Simulation summary

When an m-Hf0.5Zr0.5O2 (-101) slab in vacuum (P21/c, 8 cation layers) (Hf and Zr in alternate planes, with 3 NH3 taken up on each face per 35 Å² cell) is calculated with r2SCAN+rVV10 (remark: not checked against measurements; some molecules are loosely bound and turn easily; sensitive to the arrangement of H; the k-mesh can miss a band edge), the ionisation energy I (mean of top and bottom faces) is 4.75 eV, the electron affinity E_vac − E_C (avg. of both sides) is 0.64 eV and the calculated band gap (counting any surface states) is 4.11 eV.

When a free-standing (100) film of 6 cation layers cut from polar orthorhombic (Pca21) HfO2 (polar axis c, with 1 × (3 O replaced by 2 N) on each face per 25 Å² cell) is calculated with r2SCAN+rVV10 (remark: not checked against measurements; the k-mesh can miss a band edge), the ionisation energy I (mean of top and bottom faces) is 6.29 eV, the electron affinity E_vac − E_C (avg. of both sides) is 2.99 eV and the calculated band gap (counting any surface states) is 3.31 eV.

When a free-standing (100) film of 6 cation layers cut from monoclinic (P21/c) ZrO2 (with 3 H2O taken up on each face per 28 Å² cell) is calculated with r2SCAN+rVV10 (remark: the same calculation in HSE06 missed its lab check; some molecules are loosely bound and turn easily; sensitive to the arrangement of H; the k-mesh can miss a band edge), the bulk-referenced ionization potential (average of the two surfaces) is 6.54 eV.

When a free-standing wurtzite (P6_3mc) ZnO(10-10) slab with 6 cation layers (at +2% biaxial strain, bare) is calculated with r2SCAN+rVV10 (remark: not checked against measurements; the k-mesh can miss a band edge), the ionisation energy I (mean of top and bottom faces) is 5.94 eV, the electron affinity E_vac − E_C (avg. of both sides) is 4.76 eV and the calculated band gap (counting any surface states) is 1.17 eV.

When a freestanding anatase-phase (I41/amd) TiO2 nanosheet with (112) faces and 10 cation layers (bare) is calculated with one-shot HSE06 on r2SCAN+rVV10 orbitals and geometries (remark: this method missed its lab check; the k-mesh can miss a band edge), the bulk-referenced ionization potential (average of the two surfaces) is 8.87 eV.